## NiFeV6 (Pm-3)
r2SCAN results
theoretical density: 7.01 g/cm3
E_compound − E_competing phases: 0 meV per atom
cohesion energy: 4.80 eV/atom
total density of states (TDOS) at E_F: 0.69 per eV per atom

## lithium disilicate (Ccc2), nonmagnetic calculation
r2SCAN results
theoretical density: 2.46 g/cm3
cohesion energy: 5.80 eV/atom
expt.: Li2Si2O5 (orthorhombic, Ccc2): density 2.454 g/cm³

## Sc2AgS (Cmcm)
r2SCAN results
theoretical density: 4.94 g/cm3
E_compound − E_competing phases: 45 meV per atom
cohesion energy: 4.61 eV/atom
total density of states (TDOS) at E_F: 0.51 per eV per atom

## Ru3Co3Y2B4 (P6/mmm)
r2SCAN results
theoretical density: 8.13 g/cm3
E_compound − E_competing phases: 86 meV per atom
cohesion energy: 5.92 eV/atom
total density of states (TDOS) at E_F: 0.37 per eV per atom

## wurtzite magnesium sulfide
r2SCAN+rVV10 results
theoretical density: 2.09 g/cm3
E_compound − E_competing phases: 48 meV per atom
cohesion energy: 4.09 eV/atom
expt.: MgS (Fm-3m): cohesive energy 739 kJ/mol (heats of formation); MgS (cubic, Fm-3m): density 2.68 g/cm³ (theoretical density)

## HfTh2Rh2Er2O12 (C2/m)
r2SCAN results
theoretical density: 9.25 g/cm3
E_compound − E_competing phases: 98 meV per atom

## In6Se3S2 (R-3m)
r2SCAN+rVV10 results
theoretical density: 5.94 g/cm3
E_compound − E_competing phases: 82 meV per atom
cohesion energy: 3.27 eV/atom
total density of states (TDOS) at E_F: 0.19 per eV per atom

## Cs2Te2 (P6_3/mmc)
r2SCAN+rVV10 results
theoretical density: 4.32 g/cm3
cohesion energy: 2.70 eV/atom